r²SCAN+rVV10 predicts that the band of the Si-H stretch of SiH3 bonded to Si (one mode per cell) at the reacting site after the step Si2H6(g) → Si2H5* + H* (at an adatom and the nearest rest atom (bare Si and bare Si)) on clean Si(111)-2×2 with adatoms (1.5 nm² cell) (remark: the product may have lower forms) has a bond length averaged over the stretching bonds of 1.486 Å and a bond-projected interatomic force constant in Cartesian coordinates of 16.5 eV/Å².